Calculated properties

* one tantalum atom on an unsupported, defect-free monolayer of GaS: rev-vdW-DF2 on r2SCAN+rVV10 geometries (remark: the same calculation in r2SCAN+rVV10 missed its lab check; a lower state that displaces an atom of the sheet isn't counted) maximum binding energy over all sites, relative to the free atom (positive = bound) 4.19 eV
* single Mn atom on freestanding pristine monolayer 1T-HfSe₂: r2SCAN+rVV10 (remark: this method missed its lab check; may not be converged) maximum binding energy over all sites, relative to the free atom (positive = bound) 2.08 eV, penetration transition-state energy vs. free atom 0.07 eV, relative energy of the deepest site (zero: Mn atom in its bulk) 1.38 eV, energy change on moving one Mn atom from the bulk to the transition state for crossing the sheet 3.53 eV